Calculated properties

Compound	Space group	Case	Functional	Result
BiMoO4(010)	Pnc2	5.4 Å slab	r2SCAN+SOC	near-Fermi-level density of states (DOS, window half-width ≈ 0.2 eV) 0.206 states/eV per atom; largest atomic spin magnetic moment 0.579 Bohr magnetons; magnitude of the largest atomic orbital magnetic moment 0.026 Bohr magnetons
BaPt2GeBi(100)	P21/m	9.5 Å slab	hybrid DFT (HSE06)	near-Fermi-level density of states (DOS, window half-width ≈ 0.2 eV) 0.395 states/eV per atom